Computed values

tetragonal C1 N1 Ti2 [P4/mmm], +0.8% uniaxial deformation along [100]; PBE; density of states within about 0.2 eV of the Fermi energy: 0.323 states/eV per atom; mean Fermi velocity ⟨vF⟩: 5.902 10⁵ m/s; strain energy: 0.927 meV/atom; uniaxial stress σ (positive in tension): 3.708 GPa
rhombohedral Ag1 Cl2 Na1 [R3m]; WC; calculated band gap: 2.2 eV
rhombohedral ordered In0.5Al0.5P [R3m], (0001) biaxial strain, ε = +1%; PBE; calculated minimum direct band gap: 1.173 eV [expt.: In0.5Al0.5P (alloy, F-43m): smallest direct gap = 2.61 eV (film, 6e+17 carriers per cm³, p-type cladding layer in laser structure, photoreflectance)]
cubic Co2 Cu1 Te4 [Fd-3m]; MACE-MPA-0 (machine-learned potential); longitudinal wave velocity of the polycrystalline aggregate: 3.885 km/s; polycrystalline transverse sound velocity: 2.026 km/s; ΘD (elastic): 240.3 K
cubic Cd1 Ce1 Ni4 [F-43m], +0.75% uniaxial deformation along [001]; PET-OMat-S (machine-learned potential); lowest optical phonon frequency at Γ (imaginary shown as negative): 106.3 cm⁻¹
Bi2Se3, sheet; HSE06@PBE; calculated minimum direct band gap: 1.749 eV
GeHf2O6 [C222]; r²SCAN0; calculated minimum direct band gap: 7.016 eV
rhombohedral Mg1 S6 Zn5 [R3]; MACE-MPA-0 (machine-learned potential) (remark: without LO-TO splitting); highest optical phonon frequency at Γ: 330 cm⁻¹
Bi1 P1 Se2 Te1, two-dimensional crystal; HSE06 (remark: doubtful); E_vac − E_CBM: 4.6 eV
TaNbV2O10 [Pm], +1% biaxial strain in the (100) plane; GLLB-SC; directionally averaged hole effective mass (harmonic mean): 4.841 m₀
orthorhombic Co3 Ni2 Si10 [Immm], -3% biaxial strain in (100), no Poisson relaxation; PBE; strain energy: 32.88 meV/atom; ⟨σ∥⟩ (tension positive): -14.21 GPa
Sn1 Te4 Zr1, two-dimensional crystal; PBE; density of states within about 0.2 eV of the Fermi energy: 0.358 states/eV per atom